Compound  Space group  Method  Elastic constant (C44) [GPa]  Elastic constant (C55) [GPa]  Elastic constant (C66) [GPa]  Elastic constant (C15) [GPa]  Elastic constant (C25) [GPa]  Elastic constant (C35) [GPa]
BaSr2Pt  Cc  r²SCAN  11.0  10.9  10.2  2.7  -2.8  0.0
CuTe2I  P21/c  r²SCAN+rVV10  11.6  9.0  25.6  -0.5  1.1  -0.4